Calculated properties

compound; space group; system; method; remark; result
amorphous In-Ga-Zn-O (In:Ga:Zn = 3:1:1); -; "Zn atom (bonded to 3 O; to 4 O without the defect; 1.98 Å from the defect) at an O vacancy (charge 0; the missing O was bonded to 2 In and 2 Zn; nearest metals In at 1.8 Å, Zn at 2.0 Å, Zn at 2.1 Å, In at 2.4 Å and Zn at 3.2 Å)"; r²SCAN; "not checked against measurements; a learned potential made the glass; with the core hole its sign may differ"; "initial-state Zn 1s binding-energy shift (relative to its element's mean in the defect-free film) 0.66 eV; initial-state Zn 1s binding-energy shift (relative to the same atom without the defect) 0.81 eV"
rutile SnO₂ STGB with boundary plane (102) and tilt axis [010]; -; -; r²SCAN; not checked against measurements; "work of separation to the crystal's plain, relaxed faces 3.46 J/m²; work of cleaving the perfect crystal on the boundary's planes 4.93 J/m²"
the gas-phase oxidative addition W(CO)5 + H2O → WH(OH)(CO)5; -; -; ωB97X-D3(BJ); -; Hirshfeld charge on the W in the product 0.13 e
β-Si3N4(0001) with 6.0 NH2 and 6.0 NH per nm²; -; "reaction N-Hf(NMe2)3* + NH3 + NH3 → N-Hf(NH2)(NMe2)2* + HNMe2 + NH3 (co-reactant's ligand exchange; following N-H* + Hf(NMe2)4 → N-Hf(NMe2)3* + HNMe2; the grafted Hf is bonded to one NH and one NH2 of the surface), 1.50 nm² cell"; r²SCAN+rVV10; not checked against measurements; "co-adsorption energy of both molecules before reaction (negative if bound) -1.12 eV; reaction energy (from the separated reactants to the separated products) 0.18 eV; reaction energy (from the separated reactants to the separated products, at the best site found) -0.05 eV; reaction energy (from the separated reactants to the adsorbed products, before desorption) -0.54 eV; desorption energy of both gaseous products 0.71 eV"
Sn-substituted IrSi(011) (Si-terminated, one Si → Sn, site depth 4.5 Å); -; axes b < a < c; rev-vdW-DF2; "this method missed its lab check on pure metals; a whole plane shifted sideways, so it may depend on the slab's size"; substitution energy (Sn taken from solid α-Sn, Si returned to solid Si) 1.47 eV
TiSi₂; Cmcm; vacancy-mediated Si self-diffusion jump, 2.51 Å jump with fractional vector 0.5, 0, 0.5, from the 4c Si site whose nearest neighbor is Si at 2.51 Å to an equivalent one; LAK + a wind-force scattering model; "the same calculation in r2SCAN missed its lab check; the scattering model may not suit this case; its sign is often wrong in transition metals"; electron-wind coefficient K, the wind's effective charge times the resistivity (negative if pushed along the electron flow) (current along the jump) -147 μΩ cm
amorphous Ga₂O₃; -; "O atom (bonded to 3 Ga; 2.65 Å from the defect) at interstitial H (charge -1; as H on metal; nearest metals Ga at 1.6 Å, Ga at 2.5 Å, Ga at 2.6 Å, Ga at 2.8 Å and Ga at 3.7 Å)"; HSE06 on r²SCAN geometries; "such values missed their lab check; a learned potential made the glass; usually not the lowest form at this charge; includes a lasting rearrangement of the glass"; quadrupole coupling C_Q of ¹⁷O 6.37 MHz
one Na atom on free-standing monolayer 1H-WS2 with a vacancy of one W and all its six S neighbours; -; -; HSE06+rVV10 on r²SCAN+rVV10 geometries; "the same calculation in r2SCAN+rVV10 missed its lab check; the empty opening is metastable"; "binding energy (at its deepest site, against the free atom, positive if bound) 3.21 eV; energy relative to an adatom on the pristine sheet (at its deepest site) -2.25 eV"